Relaxed structures from a DFT study of these cases:
- bulk wurtzite ZnO; stress-free
- bulk hcp Zr; stress-free
- a shorted capacitor of wurtzite ZnO (0001) between Zr(0001) electrodes; 8 cation planes thick, hcp Zr strained to fit the film, single domain

They can include metastable forms, forms that only their symmetry keeps from distorting, and reference structures, such as a clean host or a free molecule. Many lattices were held, and may come from another functional. Learned potentials proposed many of the starting structures, and made any amorphous part.

A periodic stack of film and electrode (8 O, 8 Zn and 4 Zr atoms), relaxed in r2SCAN+rVV10 with its third lattice vector free:
20
Lattice="3.2273 0 0 -1.6136 2.7949 0 -1.4682 0.9964 31.7081" pbc="T T T"
O -1.634 2.795 1.947
Zn 1.593 0.931 2.559
O 1.609 0.929 4.533
Zn -1.618 2.792 5.158
O -1.617 2.803 7.133
Zn 1.611 0.938 7.756
O 1.607 0.968 9.73
Zn -1.62 2.833 10.352
O -1.615 2.825 12.328
Zn 1.613 0.962 12.946
O 1.61 0.956 14.925
Zn -1.619 2.818 15.658
Zn 1.593 0.956 17.583
Zr -1.631 2.811 19.694
O -0.016 1.885 21.05
Zr 1.598 0.954 22.387
Zr -1.627 2.804 24.947
Zr 1.641 1.1 27.72
O 0.029 2.05 28.564
Zn 1.74 1.013 31.656
